O3PbTa [Pm-3m] | LDA (remark: doubtful: it includes the strain energy of another functional's geometry) | enthalpy of formation -2.49 eV/atom
BaO5TiZr [C2/c] | PBEsol | enthalpy of formation -3.32 eV/atom
NiCo2CuAl4 [R-3m] | PET-OMat-S (machine-learned potential) | enthalpy of formation -0.49 eV/atom
BeSeTe2Zn2 [Cm] | mBEEF (remark: doubtful: it includes the strain energy of another functional's geometry) | enthalpy of formation -0.53 eV/atom
zinc-blende TaN [F-43m] | PET-MAD-S 1.6 (machine-learned potential) | enthalpy of formation -0.83 eV/atom [expt.: TaN (phase not stated): formation enthalpy -58.2 kcal/mol (298 K)]
Au3La2Sn6 [I4mm] | PBEsol | enthalpy of formation -0.56 eV/atom
HgPbSe6Te4Zn8 [C2] | PET-OMat-S (machine-learned potential) | enthalpy of formation -0.50 eV/atom
CsS3Sn [P-1] | PBEsol | enthalpy of formation -0.75 eV/atom
Al3As2CuS2 [P-4m2] | LDA | enthalpy of formation -0.67 eV/atom
W4Ru3Co [I4/mmm] | PBEsol | enthalpy of formation 0.06 eV/atom
C2La [C2/m] | PET-OMat-S (machine-learned potential) | enthalpy of formation -0.26 eV/atom [expt.: C2La (I4/mmm): formation enthalpy -0.246 eV/atom (298 K)]
F4Gd3O2 [I4/mmm] | SevenNet-0 (machine-learned potential) | enthalpy of formation -3.55 eV/atom
Mo3Nb [P21/m] | PET-OMat-S (machine-learned potential) | enthalpy of formation 0.27 eV/atom
BiCsInNa [R3m] | PBEsol | enthalpy of formation -0.24 eV/atom
Cr3NNi [P-4m2] | LDA (remark: doubtful: it includes the strain energy of another functional's geometry) | enthalpy of formation -0.31 eV/atom
Ba2C2Cl [C2/c] | HSE06 (remark: doubtful: it includes the strain energy of another functional's geometry) | enthalpy of formation -0.85 eV/atom